According to vdW-DF2, the (110) surface of CsClF in I4/mmm (9.0 Å film) has an electron affinity of 2.86 eV. According to LDA, Ag2 Al1 Sc2 in Cmmm has a density of states within about 0.2 eV of the Fermi level of 0.889 states/eV per atom. At the HSE06 level, Zr2Mo2C3 in R3m shows a theoretical band gap of 0.00 eV. According to r²SCAN+SOC, the (001) surface plane of Pd5 Se2 in C2/c (slab thickness = 8.2 Å) has a density of states within about 0.2 eV of the Fermi level of 0.590 states/eV per atom. At the PBEsol level, a neutral Se vacancy (4-fold site) in Mg2Al2Se3Te2 in P-3m1 (36-atom cell) shows a theoretical widest gap near the Fermi level of 1.495 eV and a theoretical gap between filled and empty levels of 1.495 eV. At the MACE-MPA-0 (machine-learned potential) level, a neutral Ru-on-Hf antisite defect (Ru_Hf) (site 2 of 3) in Hf5 Ru6 Zr1 in Cmmm (supercell size: 36 atoms, reference: pure elements) shows a defect formation energy of 2.94 eV. At the r²SCAN+SOC level, Si substituting for Al in Ti2Pd9Al in P4/mmm (1 in 4) (remark: doubtful: it includes the strain energy of another functional's geometry) shows a substitution energy of 0.95 eV. According to HSE06, a La atom occupying an Y lattice site (La_Y) in Ba1 F1 Se2 Y1 in P4/mmm (site fraction 1/8) has a substitution energy of 0.45 eV. At the r2SCAN level, Cu3 Pd1 Ta6 in Amm2 shows a density of 14.44 g/cm³, a mean distance to the nearest neighbour of 2.712 Å, a lattice constant a of 4.631 Å, a lattice constant b of 4.631 Å, a lattice constant c of 14.83 Å and a mean distance from Pd to its 14 nearest neighbours of 2.897 Å. According to r2SCAN, a P atom occupying a N lattice site (P_N) (site 1 of 6) in Al1 In1 N6 Sc4 in P3m1 (site fraction 1/24) has a substitution energy of 3.94 eV. At the r2SCAN level, the (010) surface of CrCo5 in Amm2 (6.1 Å film) (remark: doubtful: it includes the strain energy of another functional's geometry) shows a surface energy of 2.60 J/m². At the MACE-MPA-0 (machine-learned potential) level, I2 K1 Tl1 in R-3m shows a volume of 45.9 Å³ per atom.